Compound; Space group; Method; Bulk modulus B0 [GPa]
ordered InGaTe2.5S0.5; Cm, no. 8; MACE-MPA-0+D3(BJ) (machine-learned potential); 32
Pb3PO4F3; P1, no. 1; SevenNet-0 (machine-learned potential); 17